| Crystal | Space group | Functional | Computed VBM–CBM gap [eV] |
|---|---|---|---|
| Ge3Si | P-4m2 | PBE0 | 1.52 |